Computed values

| crystal | symmetry | theory | shear modulus [GPa] | Young's modulus [GPa] |
|---|---|---|---|---|
| Ti₂BeN | Cmcm | PBEsol | 122 | 297 |
| PbGa₂O₄ | Ama2 | r²SCAN | 34 | 88 |